With PET-OMat-S (machine-learned potential), we obtain for Sn$_2$CdSeTe$_2$ (space group No. 11) a volume of 29.9 Å³/atom. Calculations on LaScFe$_4$ (space group No. 216) (+2% axial strain in the [001] direction) with PET-OMat-S (machine-learned potential) yield a volume of 16.1 Å³/atom.